First-principles data

silicon carbide (F4̄3m, #216), Si-site Sn impurity at the Lomer edge dislocation with C core, Burgers vector 1/2⟨110⟩, line along ⟨110⟩, glide plane (001), core structure: 5/7 ring, one defect per 12.3 Å of line
functional: r²SCAN
remark: this method missed its lab check in Si; the crystal between the cell's cores is strongly sheared
defect–dislocation interaction energy, attraction counted as positive, Fermi energy 0.34 eV above the valence band edge: 1.99 eV
defect–dislocation interaction energy, attraction counted as positive, Fermi energy 1.66 eV above the valence band edge: 1.99 eV

silicon (Fd3̄m, #227), substitutional Ga on the Si site at a perfect screw dislocation, Burgers vector 1/2⟨110⟩, line along ⟨110⟩, core structure: glide set, reconstructed with a double period, one defect per 15.4 Å of line
functional: HSE06 on r2SCAN geometries
remark: the same calculation in r2SCAN missed its lab check
Eb to the dislocation (q = -1, Eb > 0 attractive): 0.27 eV

gallium(III) arsenide (F4̄3m, #216), Ga-site Zn impurity at the Lomer edge dislocation with As core, Burgers vector 1/2⟨110⟩, line along ⟨110⟩, glide plane (001), core structure: 5/7 ring, one defect per 16.0 Å of line
functional: HSE06 on r2SCAN geometries
remark: the same calculation in r2SCAN missed its lab check in Si; includes the potential of a charged line, which depends on the cell; the crystal between the cell's cores is strongly sheared
Eb to the dislocation (q = -1, Eb > 0 attractive): 0.79 eV